{"compound": "CoNiSi2", "space_group": "P21", "system": "(100) surface, 13.2 Å film", "method": "r²SCAN+rVV10", "workfunction [eV]": 5.11}
{"compound": "MoRhCo2", "space_group": "P3m1", "system": "(11-20) surface, 8.0 Å film", "method": "r²SCAN", "workfunction [eV]": 4.27}
{"compound": "LiYbPb", "system": "(11-20) film, about 10 Å thick, with Ag for the outermost Li", "method": "PBEsol", "workfunction [eV]": 3.89}
{"compound": "FeCo4Pt", "system": "(10-10)-oriented film, slab thickness of about 10 Å", "method": "HSE06", "workfunction [eV]": 4.28}
{"compound": "(001) BaIn surface", "space_group": "Cmcm", "system": "5.5 Å slab", "method": "PBEsol", "workfunction [eV]": 2.46}
{"compound": "Ir2Pt", "system": "(010)-oriented film, slab thickness of about 12 Å", "method": "vdW-DF-cx", "workfunction [eV]": 5.82}
{"compound": "(110) Mn2CoZn surface", "space_group": "P4mm", "system": "6.0 Å slab", "method": "r²SCAN", "remark": "doubtful", "workfunction [eV]": 4.77}
{"compound": "(001) V4Rh surface", "space_group": "C2/m", "system": "13.1 Å slab", "method": "r²SCAN", "workfunction [eV]": 3.89}
{"compound": "AuZn5", "space_group": "P21/m", "system": "(010) surface, 4.0 Å film", "method": "PBEsol", "workfunction [eV]": 3.94}
{"compound": "TiSnSSe3", "space_group": "Cm", "system": "2D form, 2-layer slab", "method": "r²SCAN", "remark": "doubtful", "workfunction [eV]": 6.00}
{"compound": "(010) NbMo4 surface", "space_group": "Fmmm", "system": "9.0 Å slab", "method": "r²SCAN+SOC", "workfunction [eV]": 4.53}
{"compound": "Au3CuIn", "space_group": "P21/c", "system": "(001) surface, 12.5 Å film", "method": "r²SCAN+SOC", "workfunction [eV]": 4.58}
{"compound": "Ni3GeTe2", "space_group": "P6_3/mmc", "system": "2D form, layer count 1", "method": "rMS-RPBEl", "workfunction [eV]": 4.19}
{"compound": "VWFe2", "space_group": "P4/mmm", "system": "(110) surface, 5.8 Å film", "method": "PBEsol", "workfunction [eV]": 4.71}
{"compound": "CrAl4", "system": "(101)-oriented film, ~12 Å thick ({215} of the parent tetragonal lattice), outermost Al replaced by Ga", "method": "HSEsol", "remark": "doubtful", "workfunction [eV]": 4.32}
{"compound": "(101) EuRu2As2 surface", "space_group": "I4/mmm", "system": "11.6 Å slab", "method": "HSE06", "workfunction [eV]": 4.74}